First-principles data

Formula	Symmetry	Functional	ρ_calc [g/cc]	experiment
potassium niobate (KNbO3)	Pnma	GGA-PBEsol	4.66	KNbO3 (Amm2): density = 4.59 g/cm³ (298 K)